First-principles data

Task: estimate the DFT-r2SCAN result for orthorhombic AuBa2Pt (Amm2).
Answer: density 8.79 g/cm^3, E_hull (compound itself excluded from the hull) 14 meV/atom, cohesion energy 4.11 eV/atom and N(EF) 0.54 per eV per atom